Computed values

compound  case  functional  remark  nuclear quadrupole coupling constant C_Q of ¹⁷O [MHz]
low-density amorphous InGaZnO4 (4.75 g/cm³)  O atom (bonded to 2 Ga and 1 Zn; 3.13 Å from the defect) at an O vacancy (charge +2; the missing O was bonded to 1 In, 1 Ga and 1 Zn; nearest metals In at 2.3 Å, Zn at 2.4 Å, Ga at 2.7 Å, Zn at 2.9 Å and Zn at 3.5 Å)  HSE06 on r²SCAN geometries  such values missed their lab check; a learned potential made the glass; includes a lasting rearrangement of the glass  4.20